First-principles data

When TiAl(101) on top of AlF3(10−10) is calculated with r2SCAN+rVV10, the separation between the metal and substrate slabs is 1.77 angstrom.

We ran r2SCAN+rVV10 on a cubic C(111)/rhombohedral Bi2GeTe4(0001) junction and found that its shortest film–substrate distance is 2.46 angstrom.

We ran r²SCAN on tetragonal Al5HfNi2 [I4/mmm] and found that its D_calc is 6.26 g/cc, its E_hull (compound itself excluded from the hull) is 13 meV per atom, its cohesive energy Ec is 4.78 eV per atom and its DOS at the Fermi level is 0.28 per eV per atom.

When a trigonal Ni2In3(0001)/rhombohedral Al4C3(0001) junction is calculated with r2SCAN+rVV10, the shortest film–substrate distance is 2.55 angstrom and the interfacial dipole energy is 1.07 eV.